Calculated properties

According to PBEsol, a neutral titanium-on-gallium antisite in GaTi2 [I4/mmm] (supercell size: 27 atoms) has a density of electronic states g(E) within roughly 0.4 eV on either side of the Fermi level of 1.035 states/eV per atom.
At the r2SCAN level, KNi2P2Sb2 [Immm] shows a density of electronic states g(E) within roughly 0.4 eV on either side of the Fermi level of 0.416 states/eV per atom.
At the LDA level, HfN2Ti [P-3m1] shows a density of electronic states g(E) within roughly 0.4 eV on either side of the Fermi level of 0.357 states/eV per atom.
According to r2SCAN+rVV10, a germanium-for-silicon substitution in ε-FeSi-type NiSi (on 1 of 16 sublattice sites) has a density of electronic states g(E) within roughly 0.4 eV on either side of the Fermi level of 0.332 states/eV per atom.
According to LDA (VWN), RuCu4Ni4 [I4/mmm] has a density of electronic states g(E) within roughly 0.4 eV on either side of the Fermi level of 1.216 states/eV per atom, a DOS spin polarization near E_F of -28.81 % and a highest spin moment of any atom of 1.056 Bohr magnetons.
According to r2SCAN, neutral interstitial indium in Cr4InNiSe8 [F-43m] (supercell size: 28 atoms) (remark: doubtful) has a density of electronic states g(E) within roughly 0.4 eV on either side of the Fermi level of 0.247 states/eV per atom, a DOS spin polarization near E_F of 71.55 %, a cell spin magnetic moment of 24.92 Bohr magnetons and a highest spin moment of any atom of 3.337 Bohr magnetons.
According to PBEsol, S2Te3Y6Zn [C2/m] has a density of electronic states g(E) within roughly 0.4 eV on either side of the Fermi level of 0.453 states/eV per atom.
At the HSE06 level, V [Pm-3n] shows a density of electronic states g(E) within roughly 0.4 eV on either side of the Fermi level of 0.793 states/eV per atom.
According to LDA, Ag substituting for Zn in Sc4ZrZn [P4/mmm] (1 in 4) has a density of electronic states g(E) within roughly 0.4 eV on either side of the Fermi level of 1.430 states/eV per atom.
According to r2SCAN+SOC, a neutral Sc vacancy in Sc3Cu4Sn2 [P31m] (27-atom cell) has a density of electronic states g(E) within roughly 0.4 eV on either side of the Fermi level of 0.571 states/eV per atom.
At the r2SCAN+D4 level, SrLaAs2O8 [I-4] shows a density of electronic states g(E) within roughly 0.4 eV on either side of the Fermi level of 0.756 states/eV per atom.
According to r2SCAN+SOC, Hf2MoN3 [P-6m2] has a density of electronic states g(E) within roughly 0.4 eV on either side of the Fermi level of 0.516 states/eV per atom.